Computed values

Q: What does r2SCAN+rVV10//rev-vdW-DF2 give for the surface step CH3C(CH3)N* + O* → CH3C(CH2)N* + OH* on the (110) face of molybdenum (remark: not checked against measurements)?
A: The ΔEr (each adsorbed species calculated separately) is 0.41 eV.

Q: What does RPBE//rev-vdW-DF2 give for the reaction cyclo[C(CH3)(SiH)CHCHCHCH]* → cyclo[C(CH3)(Si)CHCHCHCH]* + H* on Si-terminated PtSi(011) (axes b < a < c) (remark: not checked against measurements)?
A: The ΔEr (each adsorbed species calculated separately) is -0.49 eV.

Task: estimate the r2SCAN+rVV10 result for the reaction Ru(dmbd)(CO)3 → C9H9O3Ru* + H* (by C-H scission; Ru(dmbd)(CO)3 = tricarbonyl(2,3-dimethylbutadiene)ruthenium) at a full inhibitor layer of 3-hexyne (bound by hexyne → C6H9* + ½ H2; 3.2 per nm²), less one molecule per cell, on clean Ru(0001) (1.57 nm² surface unit cell) (remark: not checked against measurements; a product has no bond to the surface, and might desorb).
Answer: ΔE_rxn (separated reactants → adsorbed products) 0.60 eV

Q: What does RPBE//rev-vdW-DF2 give for the reaction Mo(CH3C(CH2)(CH3)N)* → Mo* + CH3C(CH2)(CH3)N* on Si-terminated hexagonal MoSi2(10-11) (remark: this method puts whole depositions too far uphill)?
A: The ΔEr (each adsorbed species calculated separately) is 1.00 eV.

Task: estimate the RPBE//rev-vdW-DF2 result for the bond scission of adsorbed CH2CC that gives CHCC* and H* on iridium (211) (remark: not checked against measurements).
Answer: ΔEr (each adsorbed species calculated separately) 0.39 eV

Q: What does rev-vdW-DF2//r2SCAN+rVV10 give for the reaction Ru(tmm)(CO)3 → Ru(tmm)(CO)2* + CO* (Ru(tmm)(CO)3 = tricarbonyl(trimethylenemethane)ruthenium) at a full inhibitor layer of pivalic acid (bound by tBuCOOH → C5H9O2* + ½ H2; 3.4 per nm²) on bare Cu(111) (1.48 nm² cell) (remark: not checked against measurements; the inhibitors move aside, over an unknown barrier)?
A: The ΔE_rxn (separated reactants → adsorbed products) is 1.33 eV.

Task: estimate the HSE06-D3(BJ)//r2SCAN+rVV10 result for the reaction O-H* + Mo(PhEt)2 → O-Mo(PhEt)(PhEt·H)* (Mo(PhEt)2 = bis(ethylbenzene)molybdenum) on amorphous Al2O3 with 7.2 OH per nm² (2.22 nm² cell) (remark: not checked against measurements; one patch of a glass that a learned potential made; other bonds change too; the slab has a lower form).
Answer: reaction energy from the separated reactants to the adsorbed products, with the surface annealed -1.03 eV

Q: What does optB88-vdW//r2SCAN+rVV10 give for the reaction O-[C4H12NSi]* + Hf(NMe2)4 → O-Hf(NMe2)3* + [C4H12NSi]NMe2* (Hf(NMe2)4 = tetrakis(dimethylamido)hafnium) at a full inhibitor layer of bis(dimethylamino)dimethylsilane (bound by SiMe2(NMe2)2 + H* → SiC4H12N* + C2H7N; 2.3 per nm²), less one molecule per cell, on hydroxylated monoclinic ZrO2(-111), with 4.5 bridging OH per nm² (1.33 nm² cell) (remark: not checked against measurements)?
A: The ΔE_rxn (separated reactants → adsorbed products) is 0.22 eV.

Q: What does rev-vdW-DF2 on r2SCAN+rVV10 geometries give for the reaction Si-O + HF → Si-F + H-O of one molecule with one Si-O bond in bond-switch-generated a-SiO2 of normal density (attack on Si bonded to 4 O, cleaving one typical 1.61 Å bond to O that bridges 2 Si at 141°) (remark: the same calculation in r2SCAN+rVV10 missed its lab check on reaction energies; the glass is a bond-switching model)?
A: The energy of reaction from the separated gas molecule and glass, negative when energetically favored is 0.26 eV.

Task: estimate the rev-vdW-DF2 result for the dissociation step *H2 → 2 *H on the (110) facet of CoAl terminated by both Al and Co (remark: not checked against measurements).
Answer: ΔEr (each adsorbed species calculated separately) -1.43 eV

Task: estimate the r2SCAN+rVV10//rev-vdW-DF2 result for the reaction Al(N(CH3)2)* → Al* + N(CH3)2* on Al-terminated Al3Ti(110) (remark: this method puts whole depositions too far uphill).
Answer: ΔEr (each adsorbed species calculated separately) -0.17 eV

Task: estimate the optB88-vdW//r2SCAN+rVV10 result for the reaction Si(nPr)(OMe)3 → Si(nPr)(OMe)2* + OMe* (Si(nPr)(OMe)3 = trimethoxy(propyl)silane) on amorphous MoO3, OH coverage 4.1 nm⁻² (native MoOx model) (1.46 nm² surface unit cell) (remark: not checked against measurements; one patch of a glass that a learned potential made).
Answer: ΔE_rxn (separated reactants → adsorbed products) -1.52 eV

Task: estimate the RPBE//r2SCAN+rVV10 result for the reaction SiH2(g) + H* → SiH3* (insertion in a surface bond) at a surface Ge atom on Ge(001)-(2×1):H (surface cell area 2.56 nm²) (remark: not checked against measurements; a structure isn't fully relaxed).
Answer: reaction energy with the separated reactants as the zero of energy, to the product -2.60 eV

Task: estimate the optB88-vdW//r2SCAN+rVV10 result for the reaction O-H* + Ru(EtCp)2 → O-Ru(EtCp)* + EtCpH (Ru(EtCp)2 = bis(ethylcyclopentadienyl)ruthenium) at a full inhibitor layer of (dimethylamino)trimethylsilane (bound by SiMe3(NMe2) + H* → SiC3H9* + C2H7N; 2.7 per nm²), less one molecule per cell, on amorphous WO3, OH coverage 4.1 nm⁻² (native WOx model) (1.46 nm² surface unit cell) (remark: not checked against measurements; one patch of a glass that a learned potential made).
Answer: ΔE_rxn (separated reactants → adsorbed products) 1.45 eV and net reaction energy with reactants and products at infinite separation 1.48 eV

Task: estimate the r2SCAN+rVV10//rev-vdW-DF2 result for the surface reaction Si3H8_ads + Br_ads → SiH3SiH2SiH2_ads + HBr_ads on Si-terminated tetragonal WSi2(112) (remark: not checked against measurements).
Answer: ΔEr (each adsorbed species calculated separately) 0.65 eV

Task: estimate the r2SCAN+rVV10//rev-vdW-DF2 result for the reaction NH3* + F* → NH2* + HF* on Al-terminated Al3Ta(110) (remark: not checked against measurements).
Answer: ΔEr (each adsorbed species calculated separately) 1.13 eV

Q: What does r2SCAN+rVV10//rev-vdW-DF2 give for CH2NH2(ad) → CHNH2(ad) + H(ad) on β-Mo2N(001) (Mo/N-terminated) (remark: not checked against measurements; the program warned about an electronic state)?
A: The ΔEr (each adsorbed species calculated separately) is 0.12 eV.

Task: estimate the rev-vdW-DF2 result for N(CH3)3(ads) → CH3N(CH2)CH3(ads) + H(ads) on Ni-terminated δ-Ni2Si(100) (axes b < a < c) (remark: not checked against measurements).
Answer: ΔEr (each adsorbed species calculated separately) 0.50 eV

Task: estimate the rev-vdW-DF2//r2SCAN+rVV10 result for the etch step (*Si)2SiF2 + F(g) → (*Si)SiF3 + *Si• (F• breaking the Si-Si back bond; once the site has reacted with 1 F2) on Si(100)-(2×1) slab fully F-capped at the dimers, one F per dimer atom (surface unit cell of 1.18 nm²) (remark: not checked against measurements; its electronic state is in doubt).
Answer: reaction energy with the separated reactants as the zero of energy -4.18 eV

Q: What does RPBE//rev-vdW-DF2 give for Ti(NH)Br4* → TiBr4* + NH* on N/Ti-terminated TiN(100) (remark: this method puts whole depositions too far uphill)?
A: The ΔEr (each adsorbed species calculated separately) is 0.33 eV.

Task: estimate the RPBE//rev-vdW-DF2 result for the reaction Rh(CH3C(O)CHC(CH2)O)(cod)* → Rh(cod)* + CH3C(O)CHC(CH2)O* on Rh(111) (cod: 1,5-cyclooctadiene) (remark: this method puts whole depositions too far uphill).
Answer: ΔEr (each adsorbed species calculated separately) -0.46 eV

Q: What does r2SCAN+rVV10//rev-vdW-DF2 give for the reaction Si3H8* → SiH3SiH2* + SiH3* on Si-terminated C54-TiSi2(111) precovered with 10.3 Cl per nm² (1.36 nm² surface supercell) (remark: not checked against measurements; the surface itself rearranges; the layer rearranges into a lower form than its reference; an adsorbed state may be short-lived; it may split as it lands; the layer rearranges into a higher form than its reference, and a lower one may exist; the layer has a lower arrangement that the search missed; may include a further rebuilding of the surface)?
A: The ΔEr (each adsorbed species calculated separately) is 0.23 eV.

Q: What does optB88-vdW//rev-vdW-DF2 give for dissociation of adsorbed CH2N into HCN* and H* on Si-terminated CoSi2(111) (remark: not checked against measurements)?
A: The ΔEr (each adsorbed species calculated separately) is 0.28 eV.

Task: estimate the r2SCAN+rVV10 result for the etch step *TiF + *F → TiF2(g) (the Ti is an adatom, and takes F from the terrace) on Ti(0001) bearing 7.6 terrace F per nm² (surface unit cell of 1.19 nm²) (remark: not checked against measurements; its electronic state is in doubt; r2SCAN+rVV10's magnetism here may be an artefact; the initial surface has a lower form; the open-shell product is less sure).
Answer: energy of reaction with the products at infinite separation 4.26 eV